DFT results

According to r²SCAN+rVV10, ordered WSe1.25Te0.75 in No. 156 (+3% [1-100] uniaxial strain) has a calculated band gap of 0.34 eV.
According to HISS, TlHSe in No. 2 has a calculated band gap of 1.24 eV.
At the r²SCAN+D4 level, ordered Cs0.5K0.5CdCl2Br in No. 139 shows a calculated band gap of 2.06 eV.
According to optB88-vdW, ordered InP0.75As0.25 in No. 166 has a calculated band gap of 0.00 eV.